Computed values

Compound	Space group	Case	Method	Remark	VBM depth below vacuum [eV]
orthorhombic LiMgInO3	Imm2	(010) surface, thickness t = 6.4 Å	GGA-PBEsol	-	5.4
orthorhombic GeTe (germanium monotelluride)	P212121	ultrathin sheet, 1 monolayer	HSE06 hybrid DFT	-	5.1
orthorhombic SnPtO4	Cmmm	(100) surface, thickness t = 9.8 Å	HSE06 hybrid DFT	-	8.0
Zn2SeTe	Cm	(010) surface, 8.3 Å film	r2SCAN+D4	-	5.7
monoclinic Ba2Cu2Cd2S5	C2/m	(100) surface, thickness t = 6.6 Å	GGA-PBEsol	-	3.5
orthorhombic CuPdBiSe3	P212121	(010) surface, thickness t = 7.9 Å	r2SCAN meta-GGA	-	5.3
K2PbSnAs2	P3m1	(11-20) surface, 10.5 Å film	GGA-PBEsol	-	3.5
monoclinic ZrSnS4	P21/m	ultrathin sheet, 1 monolayer	TASK	-	7.1
BaCaS2	P63/mmc	(11-20) surface, 6.2 Å film	HISS	-	4.6
PdZnF6	R-3	(11-20) surface, 12.5 Å film	DFT-LDA	-	8.7
CdHg4S2Se3	I-4m2	(100) surface, 4.3 Å film	r2SCAN meta-GGA	-	5.6
tetragonal ordered Mg0.4Cd0.6S	I-4m2	(100) surface, thickness t = 8.2 Å	r2SCAN meta-GGA	-	6.4
UB2O6 (uranyl metaborate)	-	ultrathin sheet	HSE06 hybrid DFT	-	9.3
rhombohedral Ge5Si4C	R3m	(11-20) surface, thickness t = 7.6 Å	r2SCAN meta-GGA	-	4.8
In2MnZr2S6	C2/m	(010) surface, 10.9 Å film	HSE06 hybrid DFT	not the ground state	5.6
orthorhombic CaO2 (calcium peroxide)	Immm	(001) surface, thickness t = 6.8 Å	DFT-LDA	-	3.9
tetragonal Cs2TeCl4Br2	I4/mmm	(100) surface, thickness t = 11.3 Å	rev-vdW-DF2	-	6.8
tetragonal AuAsO4	I-4	(100) surface, thickness t = 9.0 Å	DFT-LDA	-	8.1
monoclinic BiSb3Se4Te2	Cm	ultrathin sheet, 3 layers thick	HLE17	doubtful	6.8
orthorhombic PbZrF6 (lead hexafluorozirconate)	Cmme	(110) surface, thickness t = 15.6 Å	r2SCAN+rVV10	-	8.6
trigonal LiLuTe2	P-3m1	(11-20) surface, thickness t = 6.3 Å	r2SCAN meta-GGA	-	5.3
BeCdSe2	Pna21	(100) surface, 10.1 Å film	HISS	-	6.7
tetragonal BeP2 (beryllium diphosphide)	P41212	(001) surface, thickness t = 4.2 Å	DFT-LDA	-	5.6
Mo2STe3	-	Se substituting for Te (site 2 of 3) in a sheet, 1 in 18	r2SCAN meta-GGA	doubtful	5.4